[r2SCAN] 2H-WS2 (space group P63/mmc), Cl on S's site next to interstitial H, 2H polytype, at the measured lattice, charge -1, Cs symmetry, local vibrational mode: the 4th highest of 5, mostly of atoms other than the defect's H, in a phonon gap (remark: its lab check passed, but had no case like this): isotope shift of the harmonic wavenumber (³⁷Cl in place of ³⁵Cl at a Cl 2.06 Å from the defect's H) = -6.0 cm-1
[r2SCAN] 4H-carborundum, Mg–B defect pair (Mg_Si–B_Si), 4H polytype, charge -1, C1 symmetry, local vibrational mode: the 2nd highest of 3, in a phonon gap (remark: its lab check passed, but had no case like this; the ground state's spin is unsure): isotope shift of the harmonic wavenumber (¹⁰B in place of ¹¹B at the defect's B) = 4.9 cm-1
[r2SCAN] o-hafnium(IV) oxide (space group Pca2_1, no. 29), C on the O site, charge +3, at a 4-fold site of O, C1 symmetry, local vibrational mode: the highest of 2 (remark: its lab check passed, but had no case like this): isotope shift of the harmonic wavenumber (¹³C in place of ¹²C at the defect's C) = -24.8 cm-1, isotope shift of the harmonic wavenumber (¹⁸O in place of ¹⁶O at an O 1.40 Å from the defect's C) = -14.0 cm-1
[r2SCAN] bixbyite diindium trioxide, vacancy–Si defect pair (Vac_In–Si_In), charge -2, C1 symmetry, local vibrational mode: the highest of 4, mainly a stretch of O-Si (remark: its lab check passed, but had no case like this): isotope shift of the harmonic wavenumber (³⁰Si in place of ²⁸Si at the defect's Si) = -10.4 cm-1, isotope shift of the harmonic wavenumber (¹⁸O in place of ¹⁶O at an O 1.63 Å from the defect's Si) = -28.7 cm-1